Computed values

| Formula | Space group | Case | Functional | Remark | Result |
|---|---|---|---|---|---|
| rhombohedral Si5GeSn4 | #160 | +1% (10-10) biaxial strain | PET-MAD-S 1.6 (machine-learned potential) | - | cell volume per atom 26.5 Å^3/atom |
| Sc2VAsO8 | I-4 | - | hybrid DFT (HSE06) | - | computed direct gap Eg,dir 4.209 eV; median ħω of optical transitions 8.640 eV |
| FeWO4 | P-1 | on the lattice of CuWO4 | hybrid DFT (HSE06) | - | computed electronic band gap 2.00 eV |
| rhombohedral La4Zn3 | #148 | - | PET-MAD-S 1.6 (machine-learned potential) | - | cell volume per atom 27.1 Å^3/atom |
| tetragonal FeSi2 | #139 | - | DFT (r2SCAN) | - | magnetization M 0.61 μ_B/atom |
| AuZnAs | P-42m | - | SCAN+rVV10 | doubtful: it includes the strain energy of another functional's geometry | energy difference ΔE with respect to the F-43m ordered configuration 25.64 meV/atom |
| Pb2Cd3SnS6 | P3m1 | - | hybrid DFT (HSE06) | - | computed electronic band gap 0.85 eV |
| tetragonal Ge2SiN4 | #122 | +2% strain applied along the [001] axis | GW (G0W0 from r2SCAN) | - | energy at which optical absorption first reaches 10 per micrometre 5.954 eV; reflectivity R(λ = 589 nm) 12.91 %; index of refraction at 589 nm 2.122; extinction coefficient at 589 nm 0.000; index of refraction at 193 nm 2.598; extinction coefficient at 193 nm 0.231 |
| C10H8N2S | P-1 | at 1.5 GPa | r2SCAN+D3(BJ) | - | distance from H to its farthest first-shell neighbor 1.087 Å; volume change -8.737 % |
| monoclinic Ca3Mg2Ge4 | #12 | - | DFT (r2SCAN) | - | mean density of states in a window of roughly ±0.2 eV centred on EF 0.240 states/eV per atom |
| rhombohedral BaCa2Zn2CdIn | #160 | - | optB88-vdW | - | computed electronic band gap 0.00 eV |
| B2 WMo | #221 | -1% (001) biaxial strain | DFT (r2SCAN) | - | cell volume per atom 15.6 Å^3/atom |
| tetragonal HfGeO4 | #119 | - | OFR2 | - | computed direct gap Eg,dir 3.485 eV |
| trigonal In6AsP5 | #157 | - | GFN1-xTB (tight binding) | - | cell volume per atom 26.9 Å^3/atom |
| Ni5Al3 | P3m1 | spins ferromagnetic | RPA@PBEsol | doubtful: it includes the strain energy of another functional's geometry | heat of formation -0.12 eV atom⁻¹ |
| trigonal MgLaFe2Sb2 | #164 | - | PET-OMat-S (machine-learned potential) | - | single-crystal elastic constant C44 42.52 GPa; Hill-averaged Poisson ratio 0.286; aggregate compressional wave velocity VP 4.312 km/s; transverse elastic wave velocity in the polycrystal 2.359 km/s; Debye temperature from elastic constants 285.9 K |